First-principles data

KAgZrS3 in Cmcm by r²SCAN+rVV10 => shear modulus of elasticity 26 GPa, Young modulus 65 GPa
V2GaN in P6_3/mmc by PBEsol => shear modulus of elasticity 113 GPa, Young modulus 283 GPa
indium triphosphide (InP3) in R-3m by r²SCAN+rVV10 => shear modulus of elasticity 28 GPa, Young modulus 74 GPa
HoPd2Al3 in P6/mmm by r2SCAN => shear modulus of elasticity 73 GPa, Young modulus 184 GPa
FeCH3PO3·H2O in P2_1 by r²SCAN+rVV10 => shear modulus of elasticity 10 GPa, Young modulus 27 GPa
barium selenate (BaSeO4) in I4_1/a by r2SCAN => shear modulus of elasticity 24 GPa, Young modulus 64 GPa
VRhP in Pnma by r2SCAN => shear modulus of elasticity 110 GPa, Young modulus 280 GPa
Ag18PdN6Se5O18 in P1 by r2SCAN => shear modulus of elasticity 11 GPa, Young modulus 32 GPa
Ni6SnTeSe in I4mm by r²SCAN+rVV10 => shear modulus of elasticity 58 GPa, Young modulus 152 GPa
Tl2HfF6 in P-3m1 by r2SCAN => shear modulus of elasticity 12 GPa, Young modulus 32 GPa
Ba2InTaO6 in Fm-3m by r2SCAN => shear modulus of elasticity 89 GPa, Young modulus 226 GPa
lithium manganese borate (LiMnBO3) in P-6 by r²SCAN+U => shear modulus of elasticity 33 GPa, Young modulus 89 GPa
Sc2Mg2C in R-3m by r2SCAN => shear modulus of elasticity 36 GPa, Young modulus 90 GPa
Pt4Ag5 in I4/mmm by r2SCAN => shear modulus of elasticity 44 GPa, Young modulus 122 GPa
Zr4FeCo in I422 by r2SCAN => shear modulus of elasticity 31 GPa, Young modulus 85 GPa
La6As5Se in C2/m by PBEsol => shear modulus of elasticity 43 GPa, Young modulus 107 GPa
Pt6ZnIn in P4/mmm by r2SCAN => shear modulus of elasticity 70 GPa, Young modulus 191 GPa
Mo2O5 in Pmmn by r²SCAN+U => shear modulus of elasticity 46 GPa, Young modulus 122 GPa
Fe5Pt3 in Cmmm by r2SCAN => shear modulus of elasticity 54 GPa, Young modulus 149 GPa
Co3Te8 in R-3 by r2SCAN => shear modulus of elasticity 44 GPa, Young modulus 104 GPa
potassium calcium bromide (KCaBr3) in Pnma by r²SCAN+rVV10 => shear modulus of elasticity 10 GPa, Young modulus 27 GPa
Ag2HgSiTeSe3 in P1 by r²SCAN+rVV10 => shear modulus of elasticity 13 GPa, Young modulus 36 GPa
Li3Al2VO6 in C2/m by r2SCAN => shear modulus of elasticity 88 GPa, Young modulus 220 GPa
Pd5PbP in P4/mmm by r2SCAN => shear modulus of elasticity 38 GPa, Young modulus 106 GPa